Formula	Case	Theory	Remark	Result
OH adsorbate on the clean (110) surface of tantalum	associative (non-dissociative) adsorption at 0.81 nm⁻²	r2SCAN+rVV10	at best metastable, as a reacted form is lower in r2SCAN+rVV10	shortest bond from adsorbate O to surface Ta 2.19 Å; largest change in O-H bond length on adsorption -0.008 Å
MoO2Cl2 adsorbate on a distorted, bare cubic TaN(100) slab	associative (non-dissociative) adsorption at 0.65 nm⁻²	rev-vdW-DF2	the thin slab distorts; the surface is metastable, as it has a lower form	shortest bond from adsorbate O to surface Ta 1.93 Å